DFT-LDA gives the SrSeO₃ (100) surface (space group P2₁/m) (d_slab = 4.2 Å) (remark: doubtful: it includes the strain energy of another functional's geometry) a γ_surf of 0.76 J m-2.
PET-OMat-S (machine-learned potential) gives the Mn₅FeCo₆ (010) surface (space group Cmmm) (d_slab = 11.9 Å) a γ_surf of 2.40 J m-2.
TM gives the CaPtP (110) surface (space group Pmc2₁) (d_slab = 11.5 Å) (remark: doubtful: it includes the strain energy of another functional's geometry) a γ_surf of 1.49 J m-2.
HSE gives the ordered InP₀.₅Sb₀.₅ (110) surface (space group I4̄2d) (d_slab = 4.4 Å) a γ_surf of 0.41 J m-2.